We ran ωB97M-V//ωB97X-D3(BJ) on the polar dissociation of an isolated GaClI molecule to GaCl⁺ and I⁻ by electron impact (remark: not checked against measurements) and found that its thermochemical threshold energy at 0 K is 7.75 eV.
We ran CCSD(T)//ωB97X-D3(BJ) on the gas-phase dissociative ionization e⁻ + MoMeCl → MoCl + CH3⁺ + 2 e⁻ (remark: not checked against measurements) and found that its thermochemical threshold energy at 0 K is 12.12 eV.
We ran r²SCAN-D4//ωB97X-D3(BJ) on the gas-phase dissociative electron attachment e⁻ + Sn(NMe2)3 → Sn(NMe2)2⁻ + NMe2 (remark: not checked against measurements) and found that its thermochemical threshold energy at 0 K is 0.28 eV.
We ran r²SCAN-D4//ωB97X-D3(BJ) on dissociative ionization of gaseous SnCl₃(NiPr₂) by electron impact to give SnCl₃, rearranged NiPr₂⁺ and 2 outgoing electrons (remark: not checked against measurements) and found that its thermochemical threshold energy at 0 K is 7.45 eV.
We ran r²SCAN-D4//ωB97X-D3(BJ) on dissociative electron ionisation of an isolated SiF₂I₂ molecule giving neutral SiF₂I, I⁺ and 2 outgoing electrons (remark: not checked against measurements) and found that its thermochemical threshold energy at 0 K is 13.47 eV.
We ran r²SCAN-D4//ωB97X-D3(BJ) on the gas-phase EI fragmentation SiHFCl + e⁻ → [SiFCl]⁺ + H + 2e⁻ (remark: not checked against measurements) and found that its thermochemical threshold energy at 0 K is 11.92 eV.
When the gas-phase dissociative electron attachment e⁻ + SiMe(OSiH3) → Si(OSiH3)⁻ + CH3 is calculated with PBE0-D3(BJ)//ωB97X-D3(BJ) (remark: not checked against measurements), the thermochemical threshold energy at 0 K is 2.20 eV.
When the gas-phase dissociative ionization e⁻ + SiMeBr3 → SiBr3 + CH3⁺ + 2 e⁻ is calculated with ωB97M-V//ωB97X-D3(BJ) (remark: not checked against measurements), the thermochemical threshold energy at 0 K is 13.64 eV.